{"formula": "monoclinic Ga₂O₃", "case": "(Be_Ga–Liᵢ) defect complex, q = 0, 4-fold coordinated Ga site, host Ga–O bond lengths 1.84–1.87 Å", "xc": "r2SCAN meta-GGA", "remark": "such values missed their lab check, which had only other elements", "initial-state chemical shift of the gallium 2p binding energy for one atom 3.2 Å from the centre of the defect, referenced to the perfect lattice [eV]": 0.09, "initial-state Ga 2p core-level shift (CLS) in binding energy vs. pristine bulk, mean over 2 atoms 3.6 Å from the defect centre [eV]": -0.23, "Ga 2p binding energy shift from the defect-free crystal in the initial-state approximation, for one atom 3.8 Å from the defect centre (lower value of 2 site types at this distance) [eV]": 0.01, "initial-state Ga 2p core-level binding energy shift relative to the pristine crystal, averaged over 2 atoms at 3.8 Å from the defect center (higher value of 2 inequivalent site types at that distance) [eV]": 0.09, "initial-state Ga 2p core-level shift (CLS) in binding energy vs. pristine bulk, mean over 2 atoms 3.9 Å from the defect centre [eV]": -0.08}
{"formula": "bare tantalum (110) substrate", "case": "band of the bend of CH bonded to two C and Ru (mixed with the C-C stretch of CH bonded to two C and Ru; the 3rd highest in wavenumber of 6 such; 2 modes per cell) at the reacting site after the step RuCp2 → Ru(C5H5)* + C5H5*, in-plane cell area of 1.2 nm²", "xc": "rev-vdW-DF2", "remark": "such values missed their lab check in r2SCAN+rVV10; the product may have lower forms", "ω_harm (intensity-weighted mean) [cm⁻¹]": 1039}
{"formula": "Si(100)-(2×1), with one Cl on each dimer atom", "case": "etch step Cl(g) → Cl (on its neighbour Si), with none of the surface's bonds parted (the first reaction of Cl• near the Si-Si back bond of (*Si)2(*SiCl)SiCl; doped with As; As in place of a subsurface Si, two bonds from the site), 1.18 nm² cell", "xc": "r²SCAN+rVV10", "remark": "this method missed its lab check on barriers; a lower path may exist; another bond may react more easily; semilocal DFT tends to lower or remove radicals' barriers; the etchant has already bound at the start; the saddle may be that of another motion", "Ea from the initial state of the path [eV]": 0.02}
{"formula": "Pd_Mo point defect in suspended monolayer 2H-MoSe₂", "xc": "rev-vdW-DF2", "remark": "such values missed their lab check", "transition level ε(0/+1) measured from the VBM [eV]": 0.11, "transition level ε(-1/0) measured down from the CBM [eV]": 0.43}
{"formula": "an O vacancy with added 2 F near the interface of amorphous ZrO2 on amorphous SiO2", "case": "0.3 Å into the amorphous ZrO2 from interface 1", "xc": "HSE06 hybrid DFT", "remark": "one site in one model; shallow levels aren't counted", "q for E_VBM ≤ EF ≤ E_CBM in a-ZrO₂ [e]": 0.00}
{"formula": "gaseous MgCp2(OH2)", "case": "name: aquabis(cyclopentadienyl)magnesium", "xc": "binary-encounter-Bethe (BEB) theory on Hartree-Fock orbitals with an ωB97M-V threshold", "remark": "not checked against measurements", "total electron-impact ionization cross section at 50 eV [Å²]": 26.1, "total electron-impact ionization cross section at 70 eV [Å²]": 27.3, "total electron-impact ionization cross section at 100 eV [Å²]": 26.3, "total electron-impact ionization cross section at 200 eV [Å²]": 20.7, "total electron-impact ionization cross section at 500 eV [Å²]": 12.0, "total electron-impact ionization cross section at 1000 eV [Å²]": 7.28}
{"formula": "MeOH adsorbed on fluorinated anatase TiO2(001), with 4.7 terminal F per nm²", "case": "molecular adsorption, coverage 0.78 nm⁻²", "xc": "rev-vdW-DF2//r²SCAN+rVV10", "remark": "not checked against measurements; the real surface's reconstruction is left out", "adsorption energy, negative when adsorption is favourable [eV]": -1.07}
{"formula": "SZn", "sg": "F4̄3m", "case": "Cu_Zn at the (111) intrinsic stacking fault, charge state -1", "xc": "r2SCAN meta-GGA", "remark": "not checked against measurements", "dopant segregation energy at the site closest to the fault plane, taken from the side of the polar fault with the lower dopant energy, negative values meaning segregation is favored [eV]": 0.036, "dopant segregation energy at the most favorable site near the fault, taken from the side of the polar fault with the lower dopant energy, negative values meaning segregation is favored [eV]": 0.000}
{"formula": "rutile O₂Sn", "case": "vanadium-on-Sn substitution, net spin moment: 1 μB for charge 0, 2 μB for charge -1", "xc": "HSE06 hybrid DFT", "remark": "such values missed their lab check", "ΔE_rel at q = 0, initial geometry q = -1 [eV]": 0.87, "Huang–Rhys factor in charge state 0, starting from the geometry of charge state -1": 12, "effective harmonic phonon energy of the q = 0 potential energy curve in the 0/-1 configuration coordinate diagram [meV]": 69, "ΔE_rel at q = -1, initial geometry q = 0 [eV]": 0.87, "Huang–Rhys factor in charge state -1, starting from the geometry of charge state 0": 12, "effective harmonic phonon energy of the q = -1 potential energy curve in the 0/-1 configuration coordinate diagram [meV]": 67}
{"formula": "SiMe3(NHSiMe3) adsorbed on α-cristobalite SiO2(101) with 4.9 F per nm²", "case": "molecular adsorption, coverage 0.61 nm⁻²", "xc": "HSE06-D3//r²SCAN+rVV10", "remark": "not checked against measurements", "adsorption energy, negative when adsorption is favourable [eV]": -0.66}
{"formula": "an extra La atom in hydrogenated amorphous silicon carbonitride (SiCN:H) with 21% H", "case": "charge 0, mean over cells' lowest sites", "xc": "HSE06 on r²SCAN geometries", "remark": "not checked against measurements; the glass is a bond-switching model; the guest binds to a flaw of the glass in some cells; the glass settled further in some cells", "E_sol vs. isolated La atom [eV]": -6.70}
{"formula": "alpha-GaN", "case": "(Si_Ga–Hᵢ) defect complex, net spin moment: 1 μB for charge +1, 0 μB for charge 0", "xc": "HSE06 hybrid DFT", "remark": "one charge is never the lowest (negative U); the pair isn't bound at some charges; such values missed their lab check", "ΔE_rel at q = +1, initial geometry q = 0 [eV]": 1.09, "Huang–Rhys factor in charge state +1, starting from the geometry of charge state 0": 21, "effective harmonic phonon energy of the q = +1 potential energy curve in the +1/0 configuration coordinate diagram [meV]": 48, "ΔE_rel at q = 0, initial geometry q = +1 [eV]": 1.28, "Huang–Rhys factor in charge state 0, starting from the geometry of charge state +1": 20, "effective harmonic phonon energy of the q = 0 potential energy curve in the +1/0 configuration coordinate diagram [meV]": 63}
{"formula": "13.1 H atoms nm⁻² on initially bare Si₀.₅Ge₀.₅(100) with p(2×2) buckled dimers", "case": "removal of one surface atom as SiH3(g), surface area of 1.23 nm² per cell", "xc": "r²SCAN+rVV10", "remark": "not checked against measurements; a rebuilt layer, which a real surface needn't reach; an upper bound; one random arrangement of the alloy", "E_rem, lowest value among the sites found, any ligands sourced from the surface [eV]": 2.81}
{"formula": "amorphous HfO₂ surface carrying 6.7 × 10¹⁴ OH/cm²", "case": "band of the O-H stretch of OH bonded to two Hf (one mode per cell) at the reacting site after the step O-H* + MoO2Cl2 → O-MoO2Cl* + HCl, in-plane cell area of 1.2 nm²", "xc": "rev-vdW-DF2", "remark": "not checked against measurements; one small patch, and a learned potential made the glass; the product may have lower forms", "infrared intensity per cell for polarization perpendicular to the surface [km/mol]": 23}
{"formula": "amorphous oxide of Ga and Zn in the atomic ratio 2:1", "case": "O atom (bonded to 2 Ga; 3.54 Å from the defect) at an O vacancy holding two H (charge +2; as one H on metal and a hydroxyl; the missing O was bonded to 2 Ga and 1 Zn; nearest metals Ga at 1.8 Å, Ga at 1.9 Å, Zn at 3.2 Å, Ga at 3.4 Å and Ga at 3.5 Å)", "xc": "LAK on r²SCAN geometries", "remark": "such values missed their lab check; a learned potential made the glass", "¹⁷O quadrupolar coupling constant C_Q [MHz]": -4.49}
{"formula": "Ni segregant at the O-terminated Rh(111)/SiO₂(0001) coincidence interface (SiO₂ as α-quartz)", "case": "most stable site, solute coverage 1 atom per 0.81 nm², 13:4 coincidence cell, 13.9° rotation, SiO₂ strained -1.5% and -1.5%", "xc": "r2SCAN meta-GGA", "remark": "an idealized interface, with no sites tried inside the SiO2", "solute-to-nearest-Rh distance for the Ni solute [angstrom]": 2.42, "Bader charge of the Ni solute [e]": 1.06}
{"formula": "bare Mo(110) slab", "case": "F atom (bonded to Ti, and to Mo of the surface; one of 3 alike) of intact adsorbed TiF4, adsorbed at a surface density of 0.89 × 10¹⁴ per cm²", "xc": "PBEsol ΔSCF on r²SCAN+rVV10 geometries", "remark": "its lab check passed, but had no case like this", "F 1s core-level binding energy relative to EF (calibrated against one experimental peak) [eV]": 684.49}
{"formula": "amorphous oxide of In and Zn in the atomic ratio 2:1", "case": "In atom (bonded to 5 O; 2.90 Å from the defect) at interstitial H (charge -1; as a hydroxyl; nearest metals Zn at 2.5 Å, In at 2.6 Å, In at 2.6 Å, Zn at 2.7 Å and In at 2.9 Å)", "xc": "r2SCAN meta-GGA", "remark": "such values missed their lab check, which had only other elements; a learned potential made the glass; it may ionize in a larger cell; metals trap two of the electrons, and in HSE06 such forms are almost never as stable as charge +1; includes a lasting rearrangement of the glass", "nuclear quadrupole interaction constant C_Q(¹¹⁵In) [MHz]": 64, "EFG asymmetry parameter η": 0.87}
{"formula": "Si dangling bond (backed by three O) with Al in place of the Si near the interface of SiO2 on Si(110)", "case": "d_int = 4.3 Å (in a-SiO₂, from interface #2)", "xc": "HISS", "remark": "one site in one model; a hybrid's energy for a metal is a doubtful reference; not checked against measurements", "passivation reaction energy (negative if exothermic) exchanging atoms with fcc Al and Si (Fermi level at mid-gap of Si) [eV]": -1.44}
{"formula": "a-Al₂O₃, surface OH number density = 7.2 per nm²", "case": "etch step *Al + *OH + HCl(g) + H2O(g) → *Al-Cl + H2O(g) + H2O(g) (HCl turning OH into H2O, with H2O as the proton's relay), surface area of 1.11 nm² per cell", "xc": "ωB97M-V//r²SCAN+rVV10", "remark": "not checked against measurements; a barrierless path may exist; a higher saddle may lie on the way; one patch of a glass that a learned potential made; other bonds change too; the saddle covers only a later part of the step; the saddle may be that of another motion; the surface is metastable, as it has a lower form", "intrinsic activation energy (relative to the adsorbed reactant) [eV]": 0.11}
{"formula": "m-ZrO₂ (space group P21/c) with substitutional Sc at 3.12% of cation sites and Cl at 1.56% of anion sites", "case": "no applied stress, one SQS realization with cell contents Zr₃₁ScO₆₃Cl", "xc": "r²SCAN+rVV10", "remark": "not checked against measurements", "energy referenced to the polar Pca21 structure [meV per formula unit]": -34.8}
{"formula": "reaction Cu(hfac)(cod)* + H* → Cu(cod)* + Hhfac* on Al-terminated θ-CuAl2(001) precovered with 13.7 H per nm²", "case": "1.83 nm² cell, Hhfac: hexafluoroacetylacetone (enol), cod: 1,5-cyclooctadiene, hfac: hexafluoroacetylacetonate", "xc": "harmonic transition-state theory on optB88-vdW//rev-vdW-DF2", "remark": "the same calculation in rev-vdW-DF2 missed its lab check on clean surfaces' barriers; the surface itself rearranges; the layer rearranges into a higher form than its reference, and a lower one may exist; an adsorbed state may be short-lived; it may split as it lands; may include a further rebuilding of the surface; only an estimate, as no saddle converged; may be too fast, as any rise to the separated fragments isn't counted", "log10 of the forward reaction rate per site in s⁻¹ at unit coverages and 200 °C": -11.4, "log10 of the forward reaction rate per site in s⁻¹ at unit coverages and 300 °C": -7.1, "log10 of the forward reaction rate per site in s⁻¹ at unit coverages and 400 °C": -4.1}
{"formula": "gaseous InMe2(CH2Ph)", "case": "name: (benzyl)dimethylindium", "xc": "binary-encounter-Bethe (BEB) theory on G0W0 levels//ωB97X-D3(BJ)", "remark": "not checked against measurements", "total electron-impact ionization cross section at 8 eV [Å²]": 0.0420, "total electron-impact ionization cross section at 10 eV [Å²]": 0.778, "total electron-impact ionization cross section at 12 eV [Å²]": 2.17, "total electron-impact ionization cross section at 15 eV [Å²]": 5.39, "total electron-impact ionization cross section at 20 eV [Å²]": 11.6, "total electron-impact ionization cross section at 30 eV [Å²]": 20.5}
{"formula": "aqueous Si-F bond hydrolysis in the halogen-etched Si model cluster Si(SiH₃)₃-F", "case": "1 extra explicit H2O, pure water, direct path, no adduct", "xc": "DLPNO-CCSD(T)/CBS//B3LYP-D4 plus ωB97M-V/SMD solvation", "remark": "this method missed its lab check; the change with temperature is unreliable", "common logarithm of the transition-state theory (TST) rate per bond per second in pure water at 80 °C": -5.2, "common logarithm of the transition-state theory (TST) rate per bond per second in pure water at 160 °C": -3.3}